Simulation summary

We ran HSE06 on r2SCAN geometries on an H atom (neighbours Ga at 1.79 Å (which has 5 O), In at 1.97 Å (5 O); nearest O at 2.45 and 2.56 Å) at an O vacancy holding one H (charge 0; as H on metal; the missing O was bonded to 2 In and 1 Ga; nearest metals In at 2.0 Å, Zn at 2.2 Å, Zn at 2.6 Å, Zn at 2.7 Å and Ga at 2.9 Å) in amorphous InGaZnO4 quenched at 270 K/ps (remark: a learned potential made the glass; it may ionize in a larger cell) and found that its N_s↑ − N_s↓ in the atom's PAW sphere is 0.007 electrons.